Simulation summary

compound & space group & functional & result \\
\hline
Ca$_{5}$Ta$_{4}$O$_{15}$ & P$\bar{3}$c1 & DFT-r2SCAN & shear modulus 84.5 GPa; Young's modulus 215 GPa; Poisson ratio 0.27; density 6.49 g/cm³; hydrostatic bulk modulus 153 GPa; universal anisotropy index 0.17 \\
TiCl$_{3}$ & C2/c & r2SCAN+U+rVV10 & elastic constant (C44) 6.4 GPa; elastic constant (C55) 5.7 GPa; elastic constant (C66) 18.4 GPa; elastic constant (C15) 1.4 GPa; elastic constant (C25) -1.5 GPa; elastic constant (C35) 0.2 GPa \\
LaGaTe$_{2}$ & P2$_{1}$/m & r2SCAN+rVV10 & quadrupole coupling size (Ga) 41.6 MHz; highest NQR line (Ga) 21.1 MHz \\
ZnGa12Al7 & R-3 & DFT-r2SCAN & elastic constant (C11) 72.2 GPa; elastic constant (C12) 64.4 GPa; elastic constant (C13) 53.5 GPa; elastic constant (C33) 50.9 GPa; elastic constant (C44) 6.8 GPa; elastic constant (C14) 5.4 GPa \\
La$_{4}$AuAl$_{12}$ & Im$\bar{3}$m & DFT-r2SCAN & permittivity at 633 nm (ε1) -4.5; permittivity at 633 nm (ε2) 30 \\
NaAuS$_{2}$ & P2$_{1}$/c & DFT-r2SCAN & electrons per atom (filled shells, Au 5d) 9.1; band centre from the valence band top (filled shells, Au 5d) -4.12 eV; electrons per atom (filled shells, S 3p) 4.8; band centre from the valence band top (filled shells, S 3p) -2.15 eV \\
YRh4ZnIn2 & P4/mmm & DFT-r2SCAN & bulk modulus 158 GPa \\
Tl$_{2}$SrNpF$_{8}$ & Pmmm & r2SCAN shifted to the HSE06 gap & refractive index at long wavelengths 1.66; electronic permittivity 2.75; refractive index at 589 nm 1.68; birefringence at long wavelengths 0.016; birefringence at 589 nm 0.018; Abbe number 44 \\
Ca3HfZr2As6 & C2/m & DFT-r2SCAN & plasma frequency 2.08 eV; rms Fermi velocity 5.81 ×10⁵ m/s; resistivity times mean free path 67.4 ×10⁻¹⁶ Ω m²; lowest plasma frequency 1.80 eV; highest plasma frequency 2.21 eV; resistivity times mean free path along best axis 60.7 ×10⁻¹⁶ Ω m² \\
NaUI$_{4}$ & C2/m & r2SCAN+rVV10 & electron mass (along b) 0.44 m_e; electron mass (at 7° from a) 1.1 m_e; electron mass (at 7° from the normal to the ab plane) 11 m_e \\
Ba2PuTaO6 & C2/m & DFT-r2SCAN & net moment 0.0 μB/atom \\
Na$_{2}$MgCrF$_{7}$ & Imma & r2SCAN+U & hole mass (along b) 9.8 m_e; hole mass (along c) 17 m_e; hole mass (along a) 18 m_e \\
AgPbMn$_{2}$Cl$_{8}$ & P$\bar{1}$ & r2SCAN+U+rVV10 & magnetisation 0.36 T; spin polarisation at Fermi level 100 % \\
Cs2NaAsCl6 & Fm-3m & DFT-HSE06 & computed band gap 3.9 eV \\
Hf$_{3}$Zr$_{3}$NbN$_{8}$ & R$\bar{3}$m & DFT-r2SCAN & unscreened plasma energy of free electrons 4.78 eV; least unscreened plasma energy over polarisations 4.68 eV; lowest plasmon 2.39 eV; width of clear window above plasmon 0.01 eV; plasmonic quality −ε1/ε2 at 633 nm 3.1; sunlight absorbed by an opaque piece 32 % \\
Zr2VPtN & P4/mmm & DFT-r2SCAN & permittivity at 633 nm (ε1) 5.9; permittivity at 633 nm (ε2) 20 \\